## Zr8V [I4/mmm], +1.5% biaxial strain in the (001) plane
DFT-r2SCAN results
DOS near EF (about ±0.2 eV): 1.490 states/eV per atom
mean biaxial stress (tension positive): 2.175 GPa

## PdSn [Pnma], -1.6% uniaxial strain along [010]
SOGGA results
DOS near EF (about ±0.2 eV): 0.244 states/eV per atom

## rhombohedral CeHI2 [R3m]
rVV10+SOC results
DOS near EF (about ±0.2 eV): 1.570 states/eV per atom
largest atomic spin magnetic moment: 0.929 μ_B
maximum on-site orbital magnetic moment (absolute value): 0.741 μ_B

## monoclinic Hf2RuGe [P2_1/m]
HISS results
DOS near EF (about ±0.2 eV): 0.120 states/eV per atom